Q: What does r2SCAN meta-GGA give for Te solute at the Σ9(221)[1-10] STGB in fcc Cu (replacing copper 1.6 Å from the grain-boundary plane, one solute atom for every 0.77 nm²) (remark: this method missed its lab check)?
A: The segregation energy relative to a substitutional site in bulk Cu (negative = favorable segregation) is -0.49 eV.